wurtzite MgO (P63mc), neutral point defect O_i, 36-atom cell, Mg-rich
functional: TPSS
remark: doubtful: it includes the strain energy of another functional's geometry
E_f: 7.0 eV

orthorhombic ordered W0.5Mo0.5 (Cmme), neutral point defect W_Mo, 36-atom cell, Mo-rich
functional: PET-OMat-S (machine-learned potential)
E_f: 0.0 eV

monoclinic ScTaO4 (Pc), neutral point defect V_O (site 2 of 4), 24-atom cell, from the pure elements
functional: DFT-PBEsol
E_f: 6.0 eV

trigonal CaMg2As2 (P-3m1), neutral point defect Ca_Mg, 30-atom cell, from the pure elements
functional: PET-OMat-S (machine-learned potential)
E_f: -0.2 eV

hexagonal Hf5Ga3 (P63/mcm), neutral point defect Ga_i, 32-atom cell, Ga-rich
functional: MACE-MPA-0 (machine-learned potential)
E_f: -0.2 eV

monoclinic ordered In0.8Ga0.2P (Cm), neutral point defect Ga_P (site 2 of 5), 30-atom cell, from the pure elements
functional: PET-OMat-S+D3(BJ) (machine-learned potential)
E_f: 2.1 eV

rhombohedral Si7CGe6 (R3m), neutral point defect V_Si (site 3 of 7), 42-atom cell, from the pure elements
functional: DFT (r2SCAN)
remark: doubtful: it includes the strain energy of another functional's geometry
E_f: 0.8 eV

orthorhombic ordered Cs0.75Rb0.25Cl (Cmmm), neutral point defect Cl_i, 32-atom cell, from the pure elements
functional: PBE+rVV10L
remark: doubtful: it includes the strain energy of another functional's geometry
E_f: 0.7 eV

KAlMo2O8 (P-3m1), neutral Mo interstitial, 36-atom cell, from the pure elements
functional: DFT (r2SCAN)
remark: doubtful: it includes the strain energy of another functional's geometry
E_f: 4.1 eV

trigonal ordered Ga0.5In0.5N (P3m1), neutral point defect H_i, 36-atom cell, from the pure elements
functional: DFT-PBEsol
E_f: 1.0 eV

trigonal NbPtSSe3 (P3m1), neutral point defect Se_S, 24-atom cell, from the pure elements
functional: PBE+D3(BJ)
E_f: 0.4 eV

B20 FeSi, neutral point defect V_Si, 32-atom cell, Fe-rich
functional: DFT-PBEsol
E_f: 2.1 eV

hexagonal Na2LiSbO4 (P-6m2), neutral point defect V_O (next to 1 Sb), under -1% of biaxial strain in the (0001) plane (on the ordered crystal's own axes), 32-atom cell, from the pure elements
functional: SevenNet-0 (machine-learned potential)
E_f: 1.1 eV

hexagonal Na6PBi (P-6m2), neutral point defect V_Na (11-fold site), 24-atom cell, from the pure elements
functional: DFT-PBEsol
E_f: 1.0 eV

Pt3SSe5 (P3m1), neutral Se-on-S antisite, 36-atom cell, from the pure elements
functional: PET-OMat-S (machine-learned potential)
remark: doubtful: it includes the strain energy of another functional's geometry
E_f: 0.0 eV

trigonal ordered GaTe0.75Se0.25 (P3m1), neutral point defect Li_i, under +2.25% of biaxial strain in the (0001) plane, 32-atom cell, from the pure elements
functional: DFT-PBE
remark: doubtful: it includes the strain energy of another functional's geometry
E_f: -0.3 eV

monoclinic Ti3IrSi4 (Pm), neutral point defect V_Si (site 4 of 4), 32-atom cell, from the pure elements
functional: PET-OMAD-S (machine-learned potential)
E_f: 1.8 eV

monoclinic HfTiS2Se2 (P2/m), neutral point defect Ti_i, 24-atom cell, from the pure elements
functional: DFT (LDA)
remark: doubtful: it includes the strain energy of another functional's geometry
E_f: -2.3 eV

Ti3SnSe8, neutral Sn-on-Se antisite (next to 1 Sn and 2 Ti) in a sheet, 36-atom cell, from the pure elements
functional: DFT-PBE
remark: doubtful: it includes the strain energy of another functional's geometry
E_f: 1.0 eV

rhombohedral Au5Sb (R32), neutral point defect V_Sb, 24-atom cell, Sb-rich
functional: DFT-PBE
remark: doubtful: it includes the strain energy of another functional's geometry
E_f: 0.4 eV

rhombohedral LiPtF6 (R-3), neutral point defect Pt_Li, 32-atom cell, from the pure elements
functional: LAK
remark: doubtful: it includes the strain energy of another functional's geometry
E_f: 2.3 eV

rock-salt BaS, neutral point defect Ba_i, 32-atom cell, S-rich
functional: DFT-PBEsol
E_f: 7.0 eV

tetragonal Mg6AuAg (P4/mmm), neutral point defect V_Ag, 32-atom cell, from the pure elements
functional: DFT-PBEsol
E_f: 1.2 eV

trigonal MgCdZnO3 (P-3m1), neutral point defect V_O (next to 6 Mg), 48-atom cell, from the pure elements
functional: SevenNet-l3i5 (machine-learned potential)
E_f: 5.5 eV

tetragonal Hf2GeSiTe2 (P-4m2), neutral point defect Ge_Si, 24-atom cell, from the pure elements
functional: MACE-MPA-0 (machine-learned potential)
E_f: 0.2 eV

trigonal MoReS3Se (P3m1), neutral point defect V_Re, 24-atom cell, from the pure elements
functional: PBE+D3(BJ)
remark: doubtful: the reference from which the result counts may be unsound
E_f: 1.3 eV

trigonal ordered MoS1.5Se0.5 (P3m1), neutral point defect V_S (site 3 of 3), 24-atom cell, from the pure elements
functional: PBE+D3(BJ)
E_f: 3.4 eV

triclinic Si5C3 (P1), neutral point defect V_Si (next to 4 C), 32-atom cell, C-rich
functional: DFT-PBEsol
remark: doubtful: it relaxed to a cell whose proportions differ from the given one's by over 8%
E_f: 4.6 eV

monoclinic Zr2Nb3CN4 (Cm), neutral point defect V_N (site 3 of 4), 30-atom cell, from the pure elements
functional: SevenNet-0 (machine-learned potential)
E_f: 2.4 eV

monoclinic ZrSnS2Se2 (Pm), neutral point defect O_i, 24-atom cell, from the pure elements
functional: DFT-PBE
remark: doubtful: it includes the strain energy of another functional's geometry
E_f: -1.7 eV

tetragonal K2PtBr4 (P4/mmm), neutral point defect Pt_Br, under +2.4% of biaxial strain in the (001) plane (on the ordered crystal's own axes), 28-atom cell, from the pure elements
functional: MACE-MPA-0 (machine-learned potential)
E_f: 4.4 eV

Al2SeS (P-6m2), neutral Al-on-Se antisite, 32-atom cell, from the pure elements
functional: PET-OMat-S+D3(BJ) (machine-learned potential)
E_f: 3.6 eV